Within r2SCAN meta-GGA, a Zn_Ti center in tetragonal PbTiO3 is found to have a Bader charge on Zn for defect charge state q = -2 of 1.35 e. The reaction Si-O + HF → Si-F + H-O of one molecule with one Si-O bond in fluorosilicate glass (SiOF) with 7 atomic percent fluorine (model composition Si36F8O68) (for one 1.62 Å bond between the attacked Si (bound to 1 F, 3 O) and the leaving O (bound to 2 Si, bond angle 122°), selected for a low-energy transition state) was studied in r2SCAN+rVV10 (remark: not checked against measurements; the glass is a bond-switching model), where its initial-state energy (molecule next to the bond) referenced to the free gas and the bare glass equals -0.44 eV. P-site N at the (111) ISF in AlP in F-43m (in the q = 0 charge state) was studied in HSE06 on r2SCAN geometries (VASP) (remark: not checked against measurements), where its E_seg at the site nearest the fault plane, negative for binding equals -0.010 eV and its E_seg at the most stable site near the fault, negative for binding equals -0.022 eV. A Co atom (bonded to 3 C and N, and to Si of the surface) of intact adsorbed Co(CO)3(NO) on adsorbate-free CoSi2(111) cut to expose an intact Si-Co-Si sandwich layer (surface coverage 0.91 nm⁻²) was studied in PBEsol ΔSCF on r2SCAN+rVV10 geometries (remark: its lab check passed, but had no case like this; at best metastable, as a reacted form is lower; less sure for a transition metal in a compound), where its cobalt 2p3/2 core-electron binding energy shift (ΔCEBE) from the same level in the substrate equals 1.25 eV. One Xe atom in reduced-density amorphous SiO2 (transition-state structure in the ring of 9 Si and 9 O forming one cell's limiting constriction, whose centre lies 2.69 Å from the nearest atom of the undistorted network, shortest contact 3.06 Å from guest Xe to host O) was studied in r2SCAN+rVV10 (remark: the glass is a bond-switching model; the top is approximate, as no saddle converged), where its largest harmonic wavenumber of the guest species with the host immobilized equals 100 cm^-1 and its 2nd highest harmonic frequency of the guest (host atoms fixed) equals 60 cm^-1. An O atom (bonded to 1 In, 1 Ga and 1 Zn; 2.85 Å from the defect) at an O vacancy holding one H (charge -1; as H on metal; the missing O was bonded to 2 In and 2 Zn; nearest metals Zn at 2.1 Å, In at 2.2 Å, In at 2.3 Å, Zn at 2.3 Å and Ga at 3.4 Å) in amorphous InGaZnO4 with a low mass density of 5.24 g cm⁻³ was studied in r2SCAN meta-GGA (remark: such values missed their lab check; a learned potential made the glass; it may ionize in a larger cell; metals trap two of the electrons, and in HSE06 such forms are almost never as stable as charge +1), where its NQCC C_Q for ¹⁷O equals 5.64 MHz and its EFG asymmetry parameter η equals 0.13. An O atom (bonded to 3 In; 2.99 Å from the defect) at interstitial H (charge +1; as a hydroxyl; nearest metals In at 2.5 Å, In at 2.7 Å, Zn at 2.8 Å, In at 2.9 Å and In at 3.0 Å) in amorphous indium gallium zinc oxide with an atomic ratio of In:Ga:Zn = 5:1:3 was studied in r2SCAN meta-GGA (remark: such values missed their lab check; a learned potential made the glass; the sign means little, as η is near 1), where its NQCC C_Q for ¹⁷O equals -3.06 MHz and its EFG asymmetry parameter η equals 0.92. Within HSE06 hybrid DFT, a Ni_i center in monoclinic HfO2 in P21/c (charge -1, spin 1/2, about C1 symmetry, nucleus: Hf with 7 O at 2.10 to 2.29 Å and 1 Ni at 2.61 Å, 2.61 Å from the atom with the most spin) (remark: hardly checked against measurements for such a metal; this charge is never the stable one; the orbital term is left out, and may be large; the isotropic part lacks core polarization) is found to have an isotropic component of the ¹⁷⁷Hf hyperfine tensor of -17.5 MHz and a dipolar ¹⁷⁷Hf hyperfine coupling constant T (A∥ = a_iso + 2T) of 0.71 MHz.